formula; space group; system; functional; result
MgPd7Sb2As2; C2/m; (001) surface, 15.0 Å film; DFT-r2SCAN; calculated band gap 0.00 eV
ordered PtSSe₀.₅Te₀.₅; No. 10; neutral vacancy on the platinum sublattice (V_Pt) (next to 4 S and 2 Se), 24-site supercell, all Δμ = 0 relative to the elemental phases; rVV10; formation energy 2.13 eV
PdAu3; Pmm2; neutral Pd vacancy, 32-atom cell, Au-rich; r2SCAN+D3(BJ); formation energy 0.85 eV
Ba2ScPd4Sn3; P-4m2; neutral Sc-on-Pd antisite (site 3 of 3), 30-atom cell; r2SCAN+SOC; density of states within about 0.4 eV of the Fermi level 0.609 states/eV per atom